{"formula": "Cu3Mn(PO4)4", "sg": "#6", "xc": "r²SCAN+U", "magnetisation [T]": 0.18}
{"formula": "Ag2MnPdCl6", "sg": "#146", "xc": "r²SCAN+U", "magnetisation [T]": 0.16}
{"formula": "Rb2PuO2Br4", "sg": "C2/m", "xc": "r²SCAN+rVV10", "magnetisation [T]": 0.087}
{"formula": "HfCo4Rh", "sg": "#216", "xc": "r2SCAN", "magnetisation [T]": 1.07, "spin polarisation at Fermi level [%]": -41}